{"compound": "MgAu2SnTe4", "space_group": "I-4", "method": "r2SCAN meta-GGA", "minimum optical phonon frequency ω_min at the Γ point (imaginary modes negative) [cm-1]": 14.80}
{"compound": "Mn3Pb", "space_group": "P63/mmc", "method": "r2SCAN meta-GGA", "remark": "doubtful", "minimum optical phonon frequency ω_min at the Γ point (imaginary modes negative) [cm-1]": 68.50}